Simulation summary

- NiV2O6 (space group C2/c, #15): r2SCAN+U (remark: without scattering by spins) lattice thermal conductivity along the a axis at 300 K from the Boltzmann transport equation with r2SCAN+U 2.72 W/m-K, lattice thermal conductivity along the b axis at 300 K (BTE, r2SCAN+U) 2.71 W/m-K, κL along c at 300 K (r2SCAN+U, phonon BTE) 4.22 W/m-K, largest eigenvalue of κ_lat (r2SCAN+U, phonon BTE, T = 300 K) 4.23 W/m-K, r2SCAN+U BTE mean phonon thermal conductivity at 300 K neglecting phonon-isotope scattering 3.11 W/m-K
- Li2HgSiO4 (space group I-42m, #121): TASK computed energy band gap 2.28 eV
- Ba2CePtO6 (space group Fm-3m, #225): r2SCAN lattice contribution to the thermal conductivity at 300 K, maximized over direction (Boltzmann equation, r2SCAN functional) 5.76 W/m-K
- Ge3N4 (space group P31c, #159): DD-r2SCANH with spin-orbit coupling computed energy band gap 4.48 eV
- Ca5Ta4O15 (space group P-3c1), (01-12) surface: r2SCAN (remark: perhaps lowered by a distortion) γ_surf 1.02 J/m^2
- Ta4AlC3 MAX phase: r2SCAN, for the best-conducting or the mean polarisation (remark: above a zero of ε1 at 1.07 eV that is too damped to count) first plasmon energy Ep (best-conducting or mean polarisation) 22.97 eV
- CdSiN2 (space group Pna2_1, #33): r2SCAN κph,a (300 K, r2SCAN BTE) 24.00 W/m-K, lattice thermal cond. κ_latt ∥ b (T = 300 K, r2SCAN, Boltzmann eq.) 27.00 W/m-K, lattice thermal conductivity κL in the c direction at 300 K from the phonon BTE with the r2SCAN functional 28.68 W/m-K, Λ50 at 300 K (phonon BTE, r2SCAN) 423.2 nm, isotopically pure average lattice thermal conductivity at 300 K (r2SCAN, BTE) 27.73 W/m-K, r2SCAN BTE 4ph share of heat-carrying phonon scattering at T = 300 K 5.6 %
- W2Mo3Si3 (space group Ibam): r2SCAN, from the elastic constants polycrystalline longitudinal sound velocity 6.46 km/s, polycrystalline shear wave velocity vs 3.53 km/s, ΘD (elastic) 483 K
- MgTi5N6 (space group C2/m, #12): r2SCAN ρ_calc 5.07 g/cm³, energy above the lowest-energy combination of other phases -8 meV per atom, E_coh 6.32 eV per atom, DOS at EF 0.34 per eV per atom
- SrNb7O9 (space group P4/mmm, #123): phonons alone in r2SCAN, at 300 K conduction-electron mean free path at 300 K calculated with r2SCAN plus any correction for spin-orbit interaction 7.2 nm, ρph(300 K) 41.73 μΩ-cm
- CaNi2Cu3 (space group P6/mmm, #191): r2SCAN computed energy band gap 0.00 eV
- La5B2N6 (space group C2/m, #12), (111)-oriented surface: r2SCAN γ_surf 1.04 J/m^2
- ScV2O6 (space group P2_1/c, #14): r2SCAN+U K0 173 GPa
- ordered Cd0.2Zn0.8Te (space group P3m1, #156): r2SCAN κph,a (300 K, r2SCAN BTE) 7.28 W/m-K, lattice thermal cond. κ_latt ∥ b (T = 300 K, r2SCAN, Boltzmann eq.) 7.28 W/m-K, lattice thermal conductivity κL in the c direction at 300 K from the phonon BTE with the r2SCAN functional 4.50 W/m-K, Λ50 at 300 K (phonon BTE, r2SCAN) 110.4 nm, isotopically pure average lattice thermal conductivity at 300 K (r2SCAN, BTE) 6.56 W/m-K, r2SCAN BTE 4ph share of heat-carrying phonon scattering at T = 300 K 20.2 %
- KCoO2 (space group P6_3/mmc, #194): r2SCAN+U E_f -1.36 eV per atom
- TaNb12In3 (space group Pmmm, #47): the Boltzmann equation for a metal (r2SCAN, scaled by Ziman's formula, with PBEsol's spin-orbit correction) phonon contribution to the resistivity at 77 K from Ziman's formula with the r2SCAN functional and any spin-orbit coupling (SOC) correction 34.32 μΩ-cm